{"compound": "LaPt2Al", "space_group": "R-3m", "method": "hybrid DFT (HSE06)", "remark": "without LO-TO splitting", "highest optical phonon frequency at Γ [cm⁻¹]": 306}
{"compound": "Co-Fe compound Co2Fe", "space_group": "C2/c, monoclinic", "system": "[010] axis strained by +2.4%, remaining dimensions unchanged", "method": "DFT (PBEsol)", "remark": "without LO-TO splitting", "highest optical phonon frequency at Γ [cm⁻¹]": 299}